Calculated properties

crystal; space group; case; functional; maximum O 1s XPS binding-energy difference ΔBE between sites (HSE06) [eV]
hexagonal BaAl2O4; P63; element: O; HSE06, with a core hole; 0.22
InWO4 (indium tungsten oxide); No. 62; element: O; HSE06, with a core hole; 0.28